Computed values

Experimentally, Ga2S3 (Cc) has a band gap of 2.8 eV. Calculations on monoclinic gallium(III) sulfide [Cm] with DFT-LDA yield a calculated energy band gap of 1.3 eV.
With HSE06+D3, we obtain for trigonal TiHf2S6 [P-3m1] ((0001) plane strained biaxially by +1%) a calculated energy band gap of 1.4 eV.
Calculations on tetragonal HgK2SiSe4 [I-42m] with DFT (PBEsol) yield a calculated lowest direct bandgap of 1.951 eV.
Calculations on trigonal WTiN [P31m] with MACE-MPA-0 (machine-learned potential) yield a bulk modulus K of 219 GPa.
Calculations on Nb2SO3 [Pm] with r²SCAN+D3(BJ) (remark: doubtful: the cell and its end members may not have kept one structure) yield an excess enthalpy over a mechanical mixture of R3m NbO2 and R3m NbS2 of 19.45 meV atom⁻¹.
With TM, we obtain for rhombohedral Pt2Nb3Ta3 [R32] a ΔHf of -0.4 eV atom⁻¹.
With DFT (r2SCAN), we obtain for SrHfP2O8 [P-3] a directionally averaged hole effective mass (harmonic mean) of 2.165 m0.
With r²SCAN+rVV10, we obtain for trigonal Ti2Hf3SSe9 [P3m1] (remark: without LO-TO splitting) a highest phonon wavenumber at q = 0 (without LO–TO splitting) of 316 cm-1.
Calculations on rhombohedral AlCoF6 [R-3] with DFT (r2SCAN) yield a ΔHf of -3.0 eV atom⁻¹.
In the lab, unstrained As2Te3 (monoclinic, C2/m) shows a band gap of 1.0 eV (0 K). Calculations on β-arsenic telluride [R-3m] ((0001) in-plane biaxial strain of +1.6%, no out-of-plane cell relaxation) with HISS yield a calculated lowest direct bandgap of 0.596 eV.
With MVS, we obtain for trigonal Zn5MgS5Se [P3m1] a directionally averaged hole effective mass (harmonic mean) of 0.538 m0.
Calculations on orthorhombic Ga2AuZnBa [Imm2] with DFT (PBEsol) yield a ρ(300 K) of 30 uOhm cm.
Calculations on Sc3Sb2Te [P-3m1] with DFT-LDA yield an electronic density of states near the Fermi level (within about 0.2 eV) of 0.365 states/eV per atom.
Calculations on tetragonal NbSi4C5 [I-4] with hybrid DFT (HSE06) yield an electronic density of states near the Fermi level (within about 0.2 eV) of 0.280 states/eV per atom, a Hill shear modulus of 94.95 GPa, a VRH Young's modulus of 248.6 GPa, a c11 of 285.9 GPa, a c12 of 188.1 GPa and a c13 of 168.9 GPa.
Calculations on hexagonal CdMgBa [P-6m2] (fixed BaMgAg cell) with DFT (r2SCAN) yield a calculated energy band gap of 0.0 eV.
Calculations on monoclinic scandium disilicate [P2_1/c] with hybrid DFT (HSE06) yield a calculated lowest direct bandgap of 6.933 eV.
With optB88-vdW, we obtain for orthorhombic Ti3SnC2Ge2 [Pmm2] an electronic density of states near the Fermi level (within about 0.2 eV) of 0.755 states/eV per atom.
With r²SCAN0, we obtain for tetragonal BSi2As [I-42d] (under 3 GPa pressure) an average volume per atom of 16 Å³/atom.
With DD-r²SCANH, we obtain for ScWN3 [R3c] a calculated energy band gap of 2.3 eV.
Calculations on monoclinic GaAlInSc2N5 [Cm] with DFT (PBEsol) yield a ΔHf of -1.0 eV atom⁻¹.
Calculations on tetragonal ZnPd5Hf [P4/mmm] with TPSS yield an average volume per atom of 16 Å³/atom.
With r²SCAN+D3(BJ), we obtain for tetragonal InAlN2 [P-4m2] a lowest optical phonon frequency at Γ (imaginary shown as negative) of 210.3 cm-1, a relative permittivity εr (electronic contribution, averaged over directions) of 5.620 and an isotropically averaged refractive index n(λ → ∞) of 2.371.
With DFT (r2SCAN), we obtain for tetragonal NbHfSc2O [P4/mmm] an average volume per atom of 17 Å³/atom.
Calculations on tetragonal Ga3PAs2 [I-4m2] ((001) plane strained biaxially by +2.4%) with LMBJ yield a calculated energy band gap of 1.6 eV.
With hybrid DFT (HSE06), we obtain for monoclinic Zn6ZrHfY4 [C2/m] a ΔHf of -0.3 eV atom⁻¹.
Calculations on hexagonal GaPt2Hf [P6_3/mmc] with hybrid DFT (HSE06) yield a bulk modulus K of 200 GPa.
With r²SCAN+SOC, we obtain for rhombohedral BiCa2Br [R-3m] (under uniaxial strain of +2% in the [0001] direction) a strain-induced change in total energy of 1.176 meV atom⁻¹ and a σ_uniaxial (tensile > 0) of 0.579 GPa.
With DFT (r2SCAN), we obtain for tetragonal Zn3AgRh2 [P4/mmm] a ρ(300 K) of 6 uOhm cm.
With GW (G0W0@HSE06), we obtain for orthorhombic RbK3Cl4 [Cmmm] a calculated lowest direct bandgap of 8.428 eV.
With hybrid DFT (HSE06), we obtain for LaCoNiP2 [I-4m2] (-1% biaxial strain in the (001) plane) an average volume per atom of 16 Å³/atom.
Calculations on orthorhombic GaY2Si2 [Immm] with PET-MAD-S 1.6 (machine-learned potential) yield an average volume per atom of 20 Å³/atom.
Calculations on orthorhombic PbRh5CoMo [Pmmm] (fixed MoCoRh5Ga cell) with hybrid DFT (HSE06) yield an electronic density of states near the Fermi level (within about 0.2 eV) of 0.422 states/eV per atom.